{"compound": "4H-CSi", "system": "fluorine–phosphorus defect pair (F(i)–P(Si)), 4H polytype, charge +1, spin 1/2, on the quasi-cubic site of Si, about C1 symmetry, nucleus: P with 4 C at 1.77 to 1.84 Å, part of the defect, 1.77 Å from the atom with the most spin", "method": "PBEsol on HSE06 geometries", "remark": "this charge is never the stable one", "net spin on the atom (in its Voronoi cell) [electrons]": 0.015}
{"compound": "HfO2", "space_group": "Pca21", "system": "Al on Hf's site next to Y on Hf's site, charge -1, spin 1/2, about C1 symmetry, nucleus: Hf with 7 O at 2.06 to 2.30 Å, 3.58 Å from the atom with the most spin", "method": "DD-PBE0 on HSE06 geometries", "remark": "this charge is never the stable one; the electron may be partly the host's own", "net spin on the atom (in its Voronoi cell) [electrons]": -0.001}
{"compound": "diamond cubic Si", "space_group": "Fd-3m, #227", "system": "tellurium–selenium defect pair (Te(Si)–Se(Si)), charge +1, spin 1/2, about C3v symmetry, nucleus: Si with 3 Si at 2.33 to 2.34 Å and 1 Se at 2.41 Å, with the most spin, mean of 3 alike", "method": "PBEsol on HSE06 geometries", "remark": "probably depends on the cell's size; sensitive to the k-mesh", "net spin on the atom (in its Voronoi cell) [electrons]": 0.074}